DFT results

elpasolite-type InAgCs2F6 by r2SCAN -> static dielectric constant κ 8.0
CsZnTaTe4 (cesium zinc tantalum telluride) [I-4] by r2SCAN -> static dielectric constant κ 9.5
KLiBaZnF6 [F-43m] by r2SCAN -> static dielectric constant κ 10.7
brannerite V2CdO6 by r2SCAN+rVV10 -> static dielectric constant κ 20.2
OsTeS [P213] by r2SCAN -> static dielectric constant κ 20.7
Na3WN3 (sodium tungsten nitride) [Cc] by r2SCAN -> static dielectric constant κ 9.4
Na2GaAlSi2O8 [P-4] by r2SCAN -> static dielectric constant κ 5.7
Tl2GeI4 [P21212] by r2SCAN+rVV10 -> static dielectric constant κ 23.5
KTaW2O9 (potassium tantalum tungsten oxide) [P3m1] by r2SCAN -> static dielectric constant κ 34.7
Ga3IrS3 [Cm] by r2SCAN+rVV10 -> static dielectric constant κ 14.5
CuZnP (copper zinc phosphide) [F-43m] by HSE06 -> static dielectric constant κ 31.9
Zn2NH2Br3 [Pc] by r2SCAN+rVV10 -> static dielectric constant κ 5.7
RaZrO3 [Pm-3m] by r2SCAN -> static dielectric constant κ 48.5
TbVO4 [I41/amd] by r2SCAN -> static dielectric constant κ 10.9
NaInS2 (sodium indium sulfide) [R-3m] by r2SCAN -> static dielectric constant κ 13.7
Li4MoO5 (lithium molybdenum oxide) [P-1] by HSE06 -> static dielectric constant κ 22.9
RaCaPb2F8 (radium calcium lead fluoride) [I-4m2] by r2SCAN -> static dielectric constant κ 23.4
NbOF3 [Cmcm] by r2SCAN+rVV10 -> static dielectric constant κ 62.7
BiTeCl [Pnma] by r2SCAN+rVV10 -> static dielectric constant κ 29.7
ordered K0.5Na0.5PO3 [P1] by r2SCAN+rVV10 -> static dielectric constant κ 6.4
Na6ZnS4 (sodium zinc sulfide) [P63mc] by r2SCAN+rVV10 -> static dielectric constant κ 7.7
Na2SnS3 (sodium tin sulfide) [C2/c] by r2SCAN -> static dielectric constant κ 12.7
TaO2Br [Cmcm] by r2SCAN+rVV10 -> static dielectric constant κ 46.7
PON [Pna21] by HSE06 -> static dielectric constant κ 5.0